First-principles data

| compound | space group | method | remark | alloy formation enthalpy from the Pm parent compounds NbW5CN5 and NbMo5CN5 [meV atom⁻¹] |
|---|---|---|---|---|
| NbMo3W2CN5 | Pm, No. 6 | r²SCAN+SOC | doubtful: it includes the strain energy of another functional's geometry | -12.97 |